DFT results

We ran PET-OMAD-S (machine-learned potential) on TiSi4TaC6 [P3m1] and found that its formation energy from the elements is -0.09 eV atom⁻¹.
When CdSnO3 [Cmcm] is calculated with N12, the formation energy from the elements is -1.37 eV atom⁻¹.
We ran r²SCAN+SOC on Hf3V3C2N4 [P3m1] (remark: doubtful: it includes the strain energy of another functional's geometry) and found that its formation energy from the elements is -1.26 eV atom⁻¹.
We ran PET-OMAD-S (machine-learned potential) on TaNb2Hg6In3 [Cmmm] and found that its formation energy from the elements is 0.18 eV atom⁻¹.
When LaPdSiN [P4/nmm] is calculated with r²SCAN+SOC, the formation energy from the elements is -1.26 eV atom⁻¹.
We ran rev-vdW-DF2 on LiNb3O8 [C2/c] (remark: doubtful: it includes the strain energy of another functional's geometry) and found that its formation energy from the elements is -2.69 eV atom⁻¹.
We ran HSE on TlCu2InCl6 [R-3] and found that its formation energy from the elements is -0.98 eV atom⁻¹.
We ran GGA-PBEsol on BaTiAs2S8 [P-3] and found that its formation energy from the elements is -0.67 eV atom⁻¹.
When ordered InP0.75As0.25 [Amm2] is calculated with DFT-LDA, the formation energy from the elements is -0.21 eV atom⁻¹.
We ran GGA-PBEsol on LiYSe2 [R3m] and found that its formation energy from the elements is -1.66 eV atom⁻¹.
We ran r²SCAN+SOC on BeAgAuSiS4 [I-4] and found that its formation energy from the elements is -0.58 eV atom⁻¹.
We ran HSE on RbInC2O6 [R-3] and found that its formation energy from the elements is -1.66 eV atom⁻¹.
We ran PET-OMAD-S (machine-learned potential) on BaSr3Mg2P4 [Cm] and found that its formation energy from the elements is -1.03 eV atom⁻¹.
We ran GGA-PBEsol on CaInO6I [P312] and found that its formation energy from the elements is -1.46 eV atom⁻¹.
When VRh [Pm-3m] is calculated with HSE, the formation energy from the elements is -0.51 eV atom⁻¹.
We ran rSCAN on PtCd2 [Cmcm] (remark: doubtful: it includes the strain energy of another functional's geometry) and found that its formation energy from the elements is -0.26 eV atom⁻¹.
We ran MS2 on LuCuO2 [R-3m] (remark: doubtful: it includes the strain energy of another functional's geometry) and found that its formation energy from the elements is -2.42 eV atom⁻¹.
We ran r²SCAN on PdTa2S4Se2 [C2/m] (remark: doubtful: it includes the strain energy of another functional's geometry) and found that its formation energy from the elements is -0.93 eV atom⁻¹.
We ran SevenNet-l3i5 (machine-learned potential) on Rb2Ag2ThO4 [C2/m] and found that its formation energy from the elements is -1.72 eV atom⁻¹.
When NaBaHgAs [F-43m] is calculated with DFT-LDA (remark: doubtful: it includes the strain energy of another functional's geometry), the formation energy from the elements is -0.64 eV atom⁻¹.
When Sn3TiS7Te [P3m1] is calculated with HSE06+D3(BJ) (remark: doubtful: it includes the strain energy of another functional's geometry), the formation energy from the elements is -0.70 eV atom⁻¹.
We ran PET-OMat-S (machine-learned potential) on BeCuGe2As4 [I-42m] and found that its formation energy from the elements is -0.07 eV atom⁻¹.
When Ag2Ga2SeSTe2 [P1] is calculated with GGA-PBEsol, the formation energy from the elements is -0.33 eV atom⁻¹.
We ran PBEsol+D3(BJ) on Ba2MgSe2I2 [I4/mmm] (remark: doubtful: it includes the strain energy of another functional's geometry) and found that its formation energy from the elements is -1.89 eV atom⁻¹.
We ran MACE-MPA-0 (machine-learned potential) on WRuNi2 [I4/mmm] and found that its formation energy from the elements is -0.02 eV atom⁻¹.
When TaV4CN4 [P3m1] is calculated with GGA-PBEsol, the formation energy from the elements is -1.10 eV atom⁻¹.
We ran HSE on LiB [P63/mmc] and found that its formation energy from the elements is -0.15 eV atom⁻¹.
When Mn3Ge [P63/mmc] is calculated with vdW-DF2, the formation energy from the elements is 0.08 eV atom⁻¹.
We ran HSE on SrZr2Pt2 [I4/mmm] (remark: doubtful: it includes the strain energy of another functional's geometry) and found that its formation energy from the elements is -0.89 eV atom⁻¹.
When ZrNi6Si4 [P-6m2] is calculated with r²SCAN+rVV10, the formation energy from the elements is -0.68 eV atom⁻¹.
When ordered Nb2Te0.25S0.75 [I4mm] is calculated with rVV10, the formation energy from the elements is -0.59 eV atom⁻¹.
We ran r²SCAN+rVV10+SOC on SrBi2S4 [R-3m] and found that its formation energy from the elements is -0.96 eV atom⁻¹.